Calculated properties

Q: What does r2SCAN-L give for ZrTiN [C2/m, #12] (remark: doubtful: it includes the strain energy of another functional's geometry)?
A: The formation energy per atom is -1.32 eV/atom.

Task: estimate the LDA result for CoNiAl3 [Imm2, #44] (remark: doubtful: it includes the strain energy of another functional's geometry).
Answer: formation energy per atom -0.30 eV/atom

Q: What does HSE06+D3(BJ) give for HfVS2Se2 [Pm, #6] (remark: doubtful: it includes the strain energy of another functional's geometry)?
A: The formation energy per atom is -1.28 eV/atom.

Q: What does PBEsol give for Sr2SnPbH12 [R-3, #148]?
A: The formation energy per atom is 0.05 eV/atom.

Task: estimate the PET-MAD-S 1.6 (machine-learned potential) result for Ta4NbW11 [P-4m2].
Answer: formation energy per atom -0.07 eV/atom

Q: What does PBEsol give for Sc3Hf2ZrN6 [C2/m, #12]?
A: The formation energy per atom is -2.05 eV/atom.

Q: What does PBEsol give for TaSi2C3 [P3m1, #156]?
A: The formation energy per atom is 0.47 eV/atom.

Task: estimate the PET-MAD-S 1.6 (machine-learned potential) result for Mg2Hg2SeTe3 [Pm, #6].
Answer: formation energy per atom -0.68 eV/atom

Task: estimate the HSE06 result for Cu4Hg2Si2Te3S5 [Pm, #6].
Answer: formation energy per atom -0.36 eV/atom

Task: estimate the MACE-MPA-0 (machine-learned potential) result for InGaAs2 [Pmc21].
Answer: formation energy per atom -0.29 eV/atom

Q: What does PBEsol give for TiNi2Si6 [P-3m1, #164]?
A: The formation energy per atom is -0.42 eV/atom.

Task: estimate the LDA result for CaInAs [P4/nmm, #129] (remark: doubtful: it includes the strain energy of another functional's geometry).
Answer: formation energy per atom -0.74 eV/atom

Task: estimate the r2SCAN result for CoCu [R3m, #160].
Answer: formation energy per atom 0.08 eV/atom

Task: estimate the HSE06 result for KLaSSe [R3m, #160].
Answer: formation energy per atom -2.07 eV/atom

Task: estimate the PBEsol result for Mg2Ge2Se3Te3 [Cm, #8] (remark: doubtful: it relaxed to a cell whose proportions differ from the given one's by over 8%).
Answer: formation energy per atom -0.37 eV/atom

Q: What does HSE06 give for MoW5Si2 [P-4m2]?
A: The formation energy per atom is -0.10 eV/atom.